Calculated properties

Calculations on a thin film exposing the (10-10) face of Hf2ZnC (thickness ≈ 8 Å, indices referred to the ordered cell, Pb substituted for the outermost Zn) with PBEsol yield a calculated band gap of 0.0 eV.